DFT results

compound & method & result \\
\hline
W-site Ir in free-standing 2H-WSe$_2$ single layer & HSE06 & stable defect charge q (E$_F$ = midgap) 0.00 e; most positive stable charge state 1 e; most negative thermodynamically stable charge -1 e \\
Ge on S's site in free-standing monolayer 2H-WS2 & r2SCAN+rVV10 & stable defect charge q (E$_F$ = midgap) 0.00 e \\